Formula & Space group & Case & Method & Result \\
\hline
α-cristobalite BeF$_{2}$ & P4$_{1}$2$_{1}$2 & (001) facet, t$_{film}$ = 6.6 Å & LDA & CBM depth below vacuum 2.9 eV \\
monoclinic KCu$_{2}$TaSe$_{4}$ & Pm & neutral copper on the tantalum site (CuTa), 32-atom cell, μ$_{i}$ = μ$_{i}$(pure element) & r2SCAN & E$_{form}$ 4.7 eV \\
FePt$_{2}$Au & - & slab model of the (11-20) surface, film thickness ~8 Å & PBEsol & calculated band-gap energy 0.0 eV \\
rhombohedral MgScPd$_{4}$Ga$_{2}$ & R-3m & neutral missing scandium atom (VSc), supercell of 32 atoms & r2SCAN+D3(BJ)-ATM & near-Fermi-level density of states (DOS, window half-width ≈ 0.4 eV) 0.443 states/eV per atom \\